## hydroxylated α-cristobalite SiO₂(101) (single silanols, 4.9 OH/nm²), N atom (in a molecule with no bond to the surface; bonded to 2 C; accepting an H bond from O) of intact adsorbed 1,2,4-triazole, coverage = 0.61/nm2
HSE06 ΔSCF on r2SCAN+rVV10 geometries results
remark: its lab check passed, but had no case like this
N 1s core ionization energy (relative to the vacuum level of the surface with no adsorbate, calibrated using one experimental peak): 405.49 eV

## Si₃N₄(0001) (β phase, NH₂: 6.0 nm⁻², NH: 6.0 nm⁻²), surface N atom (bonded to 2 H and Si, and to Br of the adsorbate; donating an H bond to N; level with the adsorbate-free surface's top heavy atom) beside intact adsorbed Br2, coverage = 0.67/nm2
r2SCAN ΔSCF on r2SCAN+rVV10 geometries results
remark: its lab check passed, but had no case like this
N 1s core ionization energy (relative to the vacuum level of the surface with no adsorbate, calibrated using one experimental peak): 402.75 eV
N 1s BE shift from the substrate signal: 2.33 eV
initial-state N 1s chemical shift referenced to the substrate signal: 2.27 eV
N 1s core-level shift from the substrate line (final-state part only): 0.06 eV

## a-InGaZnO₄ with OH coverage of 6.9 nm⁻², N atom (in C10H31N5Ta; bonded to 2 C and Ta; one of 3 alike) of reacted Ta(NMe2)5 (turned into C10H31N5Ta (with H from the slab, on Ga and O)), coverage = 0.86/nm2
PBEsol ΔSCF on r2SCAN+rVV10 geometries results
remark: its lab check passed, but had no case like this; one small patch, and a learned potential made the glass; the surface is metastable, as it has a lower form; other products may be lower
N 1s core ionization energy (relative to the vacuum level of the surface with no adsorbate, calibrated using one experimental peak): 403.07 eV

## TiN(111) slab capped by a complete O plane in place of the next N plane, with one O–H bond per three capping O atoms, N atom (in C6H20N3Sn, which has no bond to the surface; bonded to H, 2 C and Sn; donating an H bond to O; one of 2 alike) of reacted Sn(NMe2)4 (split into C6H20N3Sn (with H2 from the slab, with no bond to the surface) and C2H7N (with H from the slab, with no bond to the surface)), coverage = 1.08/nm2
PBEsol ΔSCF on r2SCAN+rVV10 geometries results
remark: its lab check passed, but had no case like this; an idealized termination; other products may be lower; the hole is probably overscreened in this small cell
N 1s core-level binding energy (CLBE, Fermi-level reference, aligned to one measured peak): 400.35 eV
N 1s BE shift from the substrate signal: 2.92 eV

## OH-terminated m-HfO₂(1̄11) (terminal OH: 2.3 nm⁻², bridging OH: 2.3 nm⁻²), N atom (bonded to 2 C and Hf; accepting an H bond from O; one of 2 alike) of intact adsorbed HfCp(NMe2)3, coverage = 0.76/nm2
PBEsol ΔSCF on r2SCAN+rVV10 geometries results
remark: its lab check passed, but had no case like this
N 1s core ionization energy (relative to the vacuum level of the surface with no adsorbate, calibrated using one experimental peak): 403.29 eV

## pristine (0001) facet of α-phase Al₂O₃, N atom (bonded to H and 2 C, and to Al of the surface) of intact adsorbed HNMe2, coverage = 0.73/nm2
PBEsol ΔSCF on r2SCAN+rVV10 geometries results
N 1s core ionization energy (relative to the vacuum level of the surface with no adsorbate, calibrated using one experimental peak): 406.41 eV

## bare W(110), N atom (bonded to O, and to 3 W of the surface) of intact adsorbed NO, coverage 0.88 per nm²
RPBE ΔSCF on r2SCAN+rVV10 geometries results
remark: its lab check passed, but had no case like this; at best metastable, as a reacted form is lower
N 1s core-level binding energy (CLBE, Fermi-level reference, aligned to one measured peak): 398.30 eV

## bare Ru(0001), N atom (in C4H12N2Si; bonded to 2 C and Si, and to Ru of the surface) of reacted SiH2(NMe2)2 (split into C4H13N2Si (on Ru) and H (on Ru)), coverage 0.99 per nm²
r2SCAN ΔSCF on r2SCAN+rVV10 geometries results
remark: its lab check passed, but had no case like this; other products may be lower
N 1s core-level binding energy (CLBE, Fermi-level reference, aligned to one measured peak): 398.87 eV

## clean (110) surface of RuAl, N atom (in C11H22HfN3; bonded to 2 C and Hf; one of 2 alike) of reacted HfCp(NMe2)3 (split into C11H22HfN3 (on Al and Ru) and H (on Ru)), coverage = 1.00/nm2
r2SCAN ΔSCF on r2SCAN+rVV10 geometries results
remark: its lab check passed, but had no case like this; other products may be lower; the hole is probably overscreened in this small cell
N 1s core-level binding energy (CLBE, Fermi-level reference, aligned to one measured peak): 397.82 eV

## (101̄0)-oriented AlN whose outermost Al atoms each carry one NH₂ and whose outermost N atoms each carry one H, surface N atom (bonded to H and Al, and to Al of the adsorbate; accepting an H bond from N; 0.2 Å below the adsorbate-free surface's top heavy atom) beside the adsorbed product of the step N-H* + N-AlMe2* → (N)2AlMe* + CH4 (earlier: AlMe3 monomer binds at N-H and loses Me as CH4), coverage = 1.08/nm2
PBEsol ΔSCF on r2SCAN+rVV10 geometries results
remark: its lab check passed, but had no case like this; the product may have lower forms
N 1s core ionization energy (relative to the vacuum level of the surface with no adsorbate, calibrated using one experimental peak): 400.86 eV
N 1s BE shift from the substrate signal: -0.09 eV

## bare (110)-oriented molybdenum surface, N atom (bonded to 2 H and C, and to Mo of the surface) of intact adsorbed aniline, coverage = 0.89/nm2
RPBE ΔSCF on r2SCAN+rVV10 geometries results
remark: its lab check passed, but had no case like this
N 1s core-level binding energy (CLBE, Fermi-level reference, aligned to one measured peak): 400.48 eV